DFT results

PbTi2GeO6 (P4mm, tetragonal); MACE-MPA-0 (machine-learned potential) (remark: doubtful: the cell is unstable against strain in DFT); single-crystal elastic constant C11 194.8 GPa; single-crystal elastic constant C12 32.62 GPa; single-crystal elastic constant C13 39.04 GPa; single-crystal elastic constant C33 62.98 GPa; single-crystal elastic constant C44 -7.66 GPa
Pd3Au3Sn2 (R3m, rhombohedral); PET-OMat-S (machine-learned potential); single-crystal elastic constant C11 154.3 GPa; single-crystal elastic constant C12 108.3 GPa; single-crystal elastic constant C13 91.26 GPa; single-crystal elastic constant C33 120.7 GPa; single-crystal elastic constant C44 12.15 GPa
AuAl2 (Fm-3m, cubic), lattice parameters set to AuIn2 values; PET-OMat-S (machine-learned potential); single-crystal elastic constant C11 -2.53 GPa; single-crystal elastic constant C12 -10.75 GPa; single-crystal elastic constant C44 13.68 GPa
Ca3NbCAs2 (P-6m2, hexagonal); MACE-MPA-0 (machine-learned potential); single-crystal elastic constant C11 35.45 GPa; single-crystal elastic constant C12 66.20 GPa; single-crystal elastic constant C13 33.28 GPa; single-crystal elastic constant C33 100.5 GPa; single-crystal elastic constant C44 18.33 GPa